{"formula": "parallel bilayer of BN midway between Ab Bc and Ab Ca stacking", "case": "0.5 GPa pressure applied perpendicular to the layers, first letter is the lowest site, anion sites in capitals", "xc": "HSE06-D3(BJ) on r2SCAN+rVV10 geometries", "remark": "not checked against measurements; sensitive to the layer spacing, which this method didn't relax", "energy (enthalpy) relative to Ab Bc stacking [meV per unit cell]": 4.21}